* orthorhombic Sc2GaAs in Cmcm, #63: DFT-r2SCAN density ρ 4.78 g/cm³, energy relative to the most stable decomposition products 8 meV/atom, cohesive energy per atom 4.57 eV atom⁻¹, density of states at the Fermi level 0.43 per eV per atom
* rhombohedral ZnAlSbTe in R3m, #160: DFT-PBEsol density ρ 4.96 g/cm³, energy relative to the most stable decomposition products 8 meV/atom
* LuOF in P21/c: r²SCAN+rVV10 density ρ 8.83 g/cm³, energy relative to the most stable decomposition products -14 meV/atom, cohesive energy per atom 6.97 eV atom⁻¹
* orthorhombic La2Rh3Bi2 in Pmmn, #59: r²SCAN+rVV10 density ρ 9.97 g/cm³, energy relative to the most stable decomposition products -47 meV/atom, cohesive energy per atom 5.24 eV atom⁻¹, density of states at the Fermi level 0.51 per eV per atom
* trigonal Ba4TiSn3Si12O36 in P312, #149: DFT-r2SCAN density ρ 4.01 g/cm³, energy relative to the most stable decomposition products 0 meV/atom, cohesive energy per atom 6.20 eV atom⁻¹
* sphalerite-type cadmium telluride: DFT-r2SCAN density ρ 5.65 g/cm³, energy relative to the most stable decomposition products -333 meV/atom, cohesive energy per atom 2.24 eV atom⁻¹ [experiment: density = 5.87 g/cm³ (zincblende), cohesive energy = 96 kcal/mol (four-coordinate structure)]
* AgCd3 in P-6m2: DFT-r2SCAN density ρ 9.21 g/cm³, energy relative to the most stable decomposition products 20 meV/atom, cohesive energy per atom 1.55 eV atom⁻¹, density of states at the Fermi level 0.27 per eV per atom
* rhombohedral Li2SrAl2Sn2 in R-3m, #166: DFT-r2SCAN density ρ 4.04 g/cm³, energy relative to the most stable decomposition products -19 meV/atom, cohesive energy per atom 3.10 eV atom⁻¹, density of states at the Fermi level 0.10 per eV per atom
* tetragonal ordered CaTe0.75S0.25 in P-4m2, #115: r²SCAN+rVV10 density ρ 3.28 g/cm³, energy relative to the most stable decomposition products 300 meV/atom, cohesive energy per atom 4.20 eV atom⁻¹
* Ta4W in I4/m: DFT-PBEsol density ρ 17.50 g/cm³, energy relative to the most stable decomposition products 0 meV/atom, density of states at the Fermi level 1.05 per eV per atom
* rhombohedral Ni4P3S5 in R3, #146: DFT-r2SCAN density ρ 4.67 g/cm³, energy relative to the most stable decomposition products 54 meV/atom, cohesive energy per atom 4.03 eV atom⁻¹, density of states at the Fermi level 0.31 per eV per atom
* orthorhombic LiN in Immm, #71: MS2 density ρ 1.95 g/cm³, density of states at the Fermi level 0.19 per eV per atom
* rhombohedral ZnGaPS in R3m, #160: DFT-r2SCAN density ρ 4.11 g/cm³, energy relative to the most stable decomposition products 25 meV/atom, cohesive energy per atom 3.38 eV atom⁻¹
* BiNiO4 in I41md: r²SCAN+U density ρ 7.82 g/cm³, energy relative to the most stable decomposition products 97 meV/atom
* tetragonal Cr2Ga in I4/mmm, #139: DFT-r2SCAN density ρ 7.07 g/cm³, energy relative to the most stable decomposition products 9 meV/atom, cohesive energy per atom 3.34 eV atom⁻¹, density of states at the Fermi level 0.23 per eV per atom
* orthorhombic La3CS2 in Fddd, #70: DFT-r2SCAN density ρ 5.62 g/cm³, energy relative to the most stable decomposition products 8 meV/atom, cohesive energy per atom 5.95 eV atom⁻¹, density of states at the Fermi level 0.29 per eV per atom
* monoclinic AgZnGaS3 in Cm, #8: DFT-r2SCAN density ρ 4.50 g/cm³, energy relative to the most stable decomposition products 22 meV/atom, cohesive energy per atom 3.40 eV atom⁻¹
* orthorhombic NaRu2O4 in Pnma, #62: DFT-r2SCAN density ρ 6.46 g/cm³, energy relative to the most stable decomposition products 6 meV/atom, cohesive energy per atom 4.87 eV atom⁻¹, density of states at the Fermi level 0.28 per eV per atom
* Sc3GeN2 in P63/mmc: DFT-r2SCAN density ρ 4.66 g/cm³, energy relative to the most stable decomposition products 47 meV/atom, cohesive energy per atom 5.95 eV atom⁻¹, density of states at the Fermi level 0.18 per eV per atom
* Y2GaSe in Cmcm: DFT-r2SCAN density ρ 5.68 g/cm³, energy relative to the most stable decomposition products -7 meV/atom, cohesive energy per atom 4.84 eV atom⁻¹, density of states at the Fermi level 0.39 per eV per atom
* Rb2GeTeO6 in Fm-3m: DFT-r2SCAN density ρ 6.38 g/cm³, energy relative to the most stable decomposition products 299 meV/atom, cohesive energy per atom 3.79 eV atom⁻¹, density of states at the Fermi level 0.19 per eV per atom
* Ag2HgSnTe2S2 in C2: r²SCAN+rVV10 density ρ 6.25 g/cm³, energy relative to the most stable decomposition products 69 meV/atom, cohesive energy per atom 2.91 eV atom⁻¹
* monoclinic NaLa2TaO6 in P2_1/c, #14: r²SCAN+rVV10 density ρ 7.01 g/cm³, energy relative to the most stable decomposition products -8 meV/atom, cohesive energy per atom 6.89 eV atom⁻¹
* AgScSe2 in P3m1: DFT-r2SCAN density ρ 5.41 g/cm³, energy relative to the most stable decomposition products 21 meV/atom, cohesive energy per atom 4.25 eV atom⁻¹ [experiment: AgScSe2 (orthorhombic, AgErSe2 type, P212121): density = 5.33 g/cm³ (X-ray density)]
* tetragonal Sr10Sb4O3 in I4/mmm, #139: r²SCAN+rVV10 density ρ 4.94 g/cm³, energy relative to the most stable decomposition products 79 meV/atom, cohesive energy per atom 4.10 eV atom⁻¹, density of states at the Fermi level 0.36 per eV per atom
* orthorhombic Dy3GaTe2 in Immm, #71: DFT-r2SCAN density ρ 8.01 g/cm³, energy relative to the most stable decomposition products 18 meV/atom, density of states at the Fermi level 0.26 per eV per atom
* hexagonal BaPtBi in P-6m2, #187: r²SCAN+rVV10 density ρ 9.75 g/cm³, energy relative to the most stable decomposition products 10 meV/atom, cohesive energy per atom 4.50 eV atom⁻¹, density of states at the Fermi level 0.65 per eV per atom
* rhombohedral Y3ZrO6 in R-3, #148: r²SCAN+rVV10 density ρ 5.24 g/cm³, energy relative to the most stable decomposition products 90 meV/atom, cohesive energy per atom 7.32 eV atom⁻¹
* triclinic AgTe5 in P-1, #2: r²SCAN+rVV10 density ρ 6.98 g/cm³, energy relative to the most stable decomposition products 47 meV/atom, cohesive energy per atom 2.59 eV atom⁻¹, density of states at the Fermi level 0.31 per eV per atom
* monoclinic TiW2O8 in C2/m, #12: r²SCAN+rVV10 density ρ 6.16 g/cm³, energy relative to the most stable decomposition products 77 meV/atom, cohesive energy per atom 6.57 eV atom⁻¹
* orthorhombic K2NaAlAs2 in Ibam, #72: DFT-r2SCAN density ρ 2.84 g/cm³, energy relative to the most stable decomposition products -62 meV/atom, cohesive energy per atom 2.75 eV atom⁻¹ [experiment: density = 2.85 g/cm³ (orthorhombic, X-ray density)]
* SrMgCl4 in P2/c: DFT-r2SCAN density ρ 2.77 g/cm³, energy relative to the most stable decomposition products 35 meV/atom, cohesive energy per atom 3.92 eV atom⁻¹